Computed values

4H-SiC, substitutional Mg on the Si site complexed with a vacant C site, 4H polytype, charge -1, spin 1/2, on the hexagonal site of C and the quasi-cubic site of Si, about Cs symmetry, nucleus: C with 4 Si at 1.87 to 1.90 Å, 4.88 Å from the atom with the most spin, mean of 2 alike
functional: HSE06
smallest-magnitude principal value of the ¹³C hyperfine tensor: 18.4 MHz
principal ¹³C hyperfine coupling constant of intermediate magnitude: 18.7 MHz
¹³C hyperfine principal value A$_{zz}$ (largest in magnitude): 26.7 MHz
core-polarization contribution to the ¹³C isotropic hyperfine coupling constant: -2.27 MHz